Computed values

Task: estimate the r2SCAN with spin–orbit coupling result for SrGaSn [No. 194] (remark: The undoped crystal's own electrons and holes change the coefficient by 10 μV/K or more up to 10²¹ per cm³ at 300 K, up to 10²¹ at 600 K and up to 10²¹ at 900 K, and the second set's often at heavier doping and lower temperature too. Those values, of which some even have their sign reversed, hang on the overlap, and on giving electrons and holes the same relaxation time. r2SCAN can close a real gap. HSE06 gives these bands no gap).
Answer: 300 K conductivity-to-relaxation-time ratio (undoped) 76 ×10¹⁸ per Ω m s, 600 K conductivity-to-relaxation-time ratio (undoped) 77 ×10¹⁸ per Ω m s and 900 K conductivity-to-relaxation-time ratio (undoped) 78 ×10¹⁸ per Ω m s